DFT results

We ran PBEsol on F diffusion along the symmetric tilt grain boundary of hcp Ru with boundary plane (11-21) and tilt axis [1-100] (remark: the same calculation in r2SCAN missed its lab check) and found that its activation energy for migration of the F–vacancy pair on Ru sites along [1-100] is 1.98 eV, its activation energy for migration of the F–vacancy pair on Ru sites along [11-2-6] is 2.12 eV, its F interstitial migration barrier along [1-100] is 0.80 eV and its F interstitial migration barrier along [11-2-6] is 0.80 eV.